Calculations on ordered Co₂AlSi₁.₅Ge₀.₅ (Cm) (at p = 10 GPa) with GGA-PBEsol yield a volume of 11.7 Å³/atom. With HSE06 hybrid DFT, we obtain for CaMg₂CdTe₃Se (P1) a volume of 27.8 Å³/atom. With CHGNet 0.3.0 (machine-learned potential), we obtain for CoNi3 (P-6m2) (+0.5% biaxial strain in the (0001) plane) a volume of 10.9 Å³/atom. Calculations on Nb₄CO₂N (P4/mmm) with MACE-MPA-0 (machine-learned potential) (remark: doubtful: it relaxed to a cell whose proportions differ from the given one's by over 8%) yield a volume of 11.2 Å³/atom.